AsS3Sc4 in I4/mmm
functional: r2SCAN
E_f: -2.00 eV/atom

BiLiS2(21-34) in R-3m
functional: r2SCAN
specific surface energy: 0.36 J/m^2

ordered Ga0.5Al1.5S3 in P1, gap: HSE06, wavelength: 193, period: 100, width: 30, height: 150
functional: an index that was given by hand
remark: with an index that was given by hand
WGP ER (λ = 193 nm): 44.0 dB
WGP transmittance at 193 nm: 27 %
thin-film refractive index (n) at λ = 193 nm: 2.27
extinction coefficient κ of the film at a wavelength of 193 nm: 1.12

Ca3Li2O4 in R-3m
functional: HSE06
E_f: -2.61 eV/atom

AlCNSi in Pmn21
functional: r2SCAN
magnetic moment per atom: 0.00 μB/atom

BiGeInSnTe6 in P-3
functional: r²SCAN+rVV10
bulk modulus: 25 GPa

Mo3Ta in P4/mmm
functional: r2SCAN
ρ_calc: 12.06 g/cm3
energy above the convex hull of competing phases: 6 meV atom⁻¹
cohesive energy Ec: 6.35 eV/atom
Fermi-level density of states: 0.46 per eV per atom

Ga2Ge2SeS in R3m
functional: r²SCAN+D4
E_f: -0.45 eV/atom

O7Sc2Ti2 in Fd-3m
functional: Meep, on r²SCAN with the gap of HSE06
efficiency of one zone of a flat lens at a wavelength of 365 nm: 86 %

BaGe3O9Sr2 in P-1
functional: r2SCAN
ρ_calc: 4.82 g/cm3
energy above the convex hull of competing phases: -11 meV atom⁻¹
cohesive energy Ec: 5.38 eV/atom

GeNbP4Si in R3m
functional: r²SCAN+D4
remark: the magnetic order is undecided
maximum atomic magnetic moment μ_max: 0.32 μB
saturation magnetization: 0.05 T
magnitude of the spin polarization at the Fermi level: 41 %
magnetic energy difference ΔE = E_other − EFM (lowest-energy other order): 2.3 meV per magnetic atom

Au2LiNa2Sn2 in P-4m2
functional: r2SCAN
ΔR between polarizations at 633 nm: 1 points

Cl4HgNa2 in Pbam, spin-unpolarized
functional: r²SCAN+rVV10
computed lowest direct bandgap: 2.83 eV

KInW2O8 in P-3m1, (10-13) surface
functional: r2SCAN
specific surface energy: 0.39 J/m^2

Be2MgO10Sc2Ti2 in P21/c
functional: r2SCAN
magnetic moment per atom: 0.00 μB/atom

B6Co12Fe11 in Fm-3m
functional: r2SCAN
E_f: -0.10 eV/atom

CsF2NbO2 in Amm2
functional: r²SCAN, for one domain at 0 K
absolute value of the piezoelectric charge constant d33 along the c axis: 13.2 pC/N

β-BeH2O2
functional: r2SCAN
E_f: -1.82 eV/atom
experiment: formation enthalpy = -902.9 kJ/mol (298 K)

AsB4P3 in I-42m
functional: G0W0@r²SCAN (with r²SCAN's spin-orbit coupling added)
smallest direct bandgap in single-shot GW (G₀W₀) with spin–orbit effects: 2.22 eV
computed ΔEg (direct minus fundamental, SOC-corrected G0W0): 0.16 eV

C4Hf4SnTi in P63mc
functional: r2SCAN
rigidity modulus: 142 GPa
modulus of elasticity in tension: 341 GPa

anatase-type O2Sn
functional: HSE06
computed lowest direct bandgap: 3.95 eV
computed band gap with SOC: 3.47 eV
ρ_calc: 6.17 g/cm3
energy above the convex hull of competing phases: 67 meV atom⁻¹
experiment: O2Sn (P42/mnm): band gap = 3.5 eV (approximate); O2Sn (cassiterite, P42/mnm): density = 6.95 g/cm³ (single crystal); O2Sn (phase not stated): band gap = 3.6 eV (macroscopic bulk)

KCu3O2 in I41/acd
functional: r²SCAN+U
magnetic moment per atom: 0.00 μB/atom

Mo6O30ScSm7 in R-3, temperature: 300
functional: Boltzmann equation in r²SCAN+U
r2SCAN+U direction-averaged lattice thermal conductivity κL at 300 K: 1.52 W/mK
smallest principal value of the lattice thermal conductivity tensor at 300 K from the Boltzmann transport equation with r²SCAN+U: 1.47 W/mK
lattice thermal conductivity anisotropy κ_max/κ_min at 300 K (r2SCAN+U, BTE): 1.10
mean relative phonon linewidth at 300 K (r2SCAN+U): 3.6 %
κC/(κP + κC) at T = 300 K (r2SCAN+U phonon BTE): 40.95 %

Lu2CuO4 in I4/mmm
functional: an independent-particle absorption spectrum (r²SCAN+U)
theoretical maximum solar cell efficiency for a film 100 nm thick: 10.1 %

ordered Sn0.75Ge0.25S in R3
functional: r²SCANh
E_f: -0.38 eV/atom

HfO6SnTi in Pna21
functional: r2SCAN
remark: without LO-TO splitting
top zone-centre optical mode: 803 cm⁻¹

Rb3Ge2Br7 in P21/c, (011) surface
functional: r²SCAN+rVV10
specific surface energy: 0.22 J/m^2

GeNi2Sr(0001) in P63/mmc, spin-unpolarized
functional: r2SCAN
specific surface energy: 1.04 J/m^2

K2NiO3 in Cmcm
functional: r²SCAN+U
E_f: -1.16 eV/atom

PaTe3 in P21/m
functional: vdW-DF3-opt2
computed band gap: 0.00 eV

lithium-intercalated graphite (C6Li)
functional: r2SCAN
electrical resistivity due to phonon scattering at 300 K along the least resistive direction: 2.32 uOhm cm
electrical resistivity anisotropy ratio (max/min): 7.68
phonon contribution to the resistivity at 77 K (Ziman formula, r2SCAN meta-GGA): 0.20 uOhm cm
r2SCAN relative temperature coefficient of the electron-phonon resistivity, d(ln ρ)/dT, at 300 K: 0.675 % per K
Drude momentum relaxation time at T = 300 K calculated with r²SCAN: 43.0 fs
plasma energy ħω_p (r2SCAN): 5.90 eV
experiment: plasma energy = 5.5 eV (in the basal plane, optical reflectance)

Ge4Mo3N9 in P63/mmc
functional: r2SCAN
rigidity modulus: 72 GPa
modulus of elasticity in tension: 177 GPa